{"compound": "V2TaTiC4", "space_group": "P2/c", "system": "+1.5% biaxial strain in the (100) plane, other dimensions held", "method": "GFN1-xTB (tight binding)", "remark": "doubtful: it relaxed to a cell whose proportions differ from the given one's by over 8%", "energy relative to the unstrained cell [meV/atom]": 8.489, "mean in-plane stress, positive in tension [GPa]": 9.907}
{"compound": "TiNb", "space_group": "Cmmm", "system": "biaxially strained by +2% in the (010) plane", "method": "PET-MAD-S 1.6 (machine-learned potential)", "remark": "doubtful: it relaxed to a cell whose proportions differ from the given one's by over 8%", "energy relative to the unstrained cell [meV/atom]": 3.377, "mean in-plane stress, positive in tension [GPa]": 1.652}
{"compound": "Bi2Se2Te", "system": "2D form, strained +0.75% along both in-plane axes", "method": "PBEsol+D3(BJ)", "energy relative to the unstrained cell [meV/atom]": 0.634, "mean in-plane stress, positive in tension [N/m]": 0.593}
{"compound": "NbW2MoSe8", "space_group": "Pmm2", "system": "[001] axis strained uniaxially by -1.2%", "method": "GFN1-xTB (tight binding)", "energy relative to the unstrained cell [meV/atom]": 1.207, "uniaxial stress, positive in tension [GPa]": -1.736}
{"compound": "MoSSe", "space_group": "P3m1", "system": "biaxially strained by -3% in the (0001) plane", "method": "PBE+D3(BJ)", "energy relative to the unstrained cell [meV/atom]": 28.45, "mean in-plane stress, positive in tension [GPa]": -8.419}
{"compound": "Ge2Sc2Te5", "space_group": "P-3m1", "system": "+2.4% biaxial strain in the (0001) plane, other dimensions held", "method": "rVV10", "energy relative to the unstrained cell [meV/atom]": 9.635, "mean in-plane stress, positive in tension [GPa]": 2.043}
{"compound": "CaYAl8", "space_group": "Cmmm", "system": "[010] axis strained uniaxially by +1.2%", "method": "PET-OMAD-S (machine-learned potential)", "energy relative to the unstrained cell [meV/atom]": 0.607, "uniaxial stress, positive in tension [GPa]": 0.794}
{"compound": "NbNO", "space_group": "I4_1md", "system": "[110] axis strained uniaxially by +2%", "method": "WC", "energy relative to the unstrained cell [meV/atom]": 2.860, "uniaxial stress, positive in tension [GPa]": 3.560}
{"compound": "Hf3ZrO8", "space_group": "Amm2", "system": "biaxially strained by -0.75% in the (001) plane", "method": "SevenNet-0+D3(BJ) (machine-learned potential)", "energy relative to the unstrained cell [meV/atom]": 2.085, "mean in-plane stress, positive in tension [GPa]": -4.036}
{"compound": "Si8CGe7", "space_group": "C2", "system": "biaxially strained by -0.75% in the (001) plane", "method": "GGA-PBEsol", "energy relative to the unstrained cell [meV/atom]": 1.324, "mean in-plane stress, positive in tension [GPa]": -1.406}
{"compound": "4H-germanium", "system": "biaxially strained by +3% in the (10-10) plane", "method": "DFT-LDA", "energy relative to the unstrained cell [meV/atom]": 19.20, "mean in-plane stress, positive in tension [GPa]": 4.465}
{"compound": "MgZnO2", "space_group": "Pmc2_1", "system": "[100] axis strained by +2%, remaining dimensions unchanged", "method": "PET-OMat-S+D3(BJ) (machine-learned potential)", "energy relative to the unstrained cell [meV/atom]": 2.751, "uniaxial stress, positive in tension [GPa]": 3.656}
{"compound": "theta-CuGa2", "system": "ε_biax = +4.5% in the (001) plane, all other strains zero", "method": "DFT-LDA", "remark": "doubtful", "energy relative to the unstrained cell [meV/atom]": 33.10}
{"compound": "Si2SnGe", "space_group": "P31m", "system": "biaxially strained by -1% in the (0001) plane", "method": "SevenNet-0 (machine-learned potential)", "energy relative to the unstrained cell [meV/atom]": 1.588, "mean in-plane stress, positive in tension [GPa]": -1.061}
{"compound": "GaAlP2", "space_group": "P-4m2", "system": "[100] axis strained uniaxially by +1.5%", "method": "WC", "energy relative to the unstrained cell [meV/atom]": 1.841, "uniaxial stress, positive in tension [GPa]": 1.920}
{"compound": "T2-MgAl2C2", "space_group": "P-3m1", "system": "ε_biax = -2.4% in the (11-20) plane, all other strains zero", "method": "GGA-PBEsol", "energy relative to the unstrained cell [meV/atom]": 14.76, "mean in-plane stress, positive in tension [GPa]": -8.841}
{"compound": "Zn3SSeTe", "space_group": "P3m1", "system": "biaxially strained by -1.5% in the (11-20) plane", "method": "SevenNet-l3i5 (machine-learned potential)", "energy relative to the unstrained cell [meV/atom]": 2.775, "mean in-plane stress, positive in tension [GPa]": -1.204}
{"compound": "Ag5NiSn2", "space_group": "Pmmn", "system": "biaxially strained by -0.8% in the (100) plane", "method": "PET-OMat-S (machine-learned potential)", "energy relative to the unstrained cell [meV/atom]": 0.723, "mean in-plane stress, positive in tension [GPa]": -0.776}
{"compound": "Mn5Pt2Pd3", "space_group": "P2/m", "system": "biaxially strained by +1.2% in the (010) plane", "method": "SevenNet-0 (machine-learned potential)", "energy relative to the unstrained cell [meV/atom]": 1.528, "mean in-plane stress, positive in tension [GPa]": 1.453}
{"compound": "Ga7AlP3As5", "space_group": "Cm", "system": "+1.6% biaxial strain in the (001) plane", "method": "GGA-PBEsol", "energy relative to the unstrained cell [meV/atom]": 4.398, "mean in-plane stress, positive in tension [GPa]": 2.167}
{"compound": "C (carbon)", "system": "2D form, in-plane uniaxial ε = +4%, ⊥ shortest lattice translation", "method": "CHGNet 0.3.0 (machine-learned potential)", "energy relative to the unstrained cell [meV/atom]": 33.00, "uniaxial stress, positive in tension [N/m]": 10.11}
{"compound": "Pt6GeSi2", "space_group": "P-6", "system": "+3% biaxial strain in the (0001) plane, other dimensions held", "method": "PET-OMat-S (machine-learned potential)", "energy relative to the unstrained cell [meV/atom]": 34.43, "mean in-plane stress, positive in tension [GPa]": 10.64}
{"compound": "Ni3Ag3Sn2", "space_group": "Pm", "system": "biaxially strained by +3.6% in the (001) plane", "method": "PET-OMat-S (machine-learned potential)", "energy relative to the unstrained cell [meV/atom]": 16.10, "mean in-plane stress, positive in tension [GPa]": 4.042}
{"compound": "TaSi2C3", "space_group": "P3m1", "system": "[0001] axis strained uniaxially by -1.5%", "method": "PET-OMAD-S (machine-learned potential)", "energy relative to the unstrained cell [meV/atom]": 2.981, "uniaxial stress, positive in tension [GPa]": -5.510}